the reaction AlBr* → Al* + Br* on W(110)
functional: rev-vdW-DF2
remark: this method puts whole depositions too far uphill
reaction energy with each species adsorbed separately: -0.35 eV

bare molybdenum(110), reaction MoO2Br2 → MoO2Br* + Br* at a full inhibitor layer of acetic acid (bound by AcOH → C2H3O* + O* + ½ H2; 3.9 per nm²), 1.54 nm² supercell
functional: rev-vdW-DF2//r²SCAN+rVV10
remark: not checked against measurements
energy of the adsorbed products relative to the separated reactants: -1.89 eV

reaction H2* + F* → HF* + H* on Ru(0001) precovered with 5.9 I per nm², surface cell area 1.02 nm²
functional: RPBE//rev-vdW-DF2
remark: not checked against measurements
reaction energy with each species adsorbed separately: 0.11 eV

clean silicon (100) surface with buckled Si-Si dimers and p(2×2) periodicity, etch step (*Si)2(*SiCl)SiCl → (*Si)2SiCl2 + *Si (Cl moving from its neighbour; once the site has reacted with 1 Cl2), 1.18 nm² surface cell
functional: RPBE//r²SCAN+rVV10
remark: not checked against measurements; the product is barely a minimum
reaction energy: 1.83 eV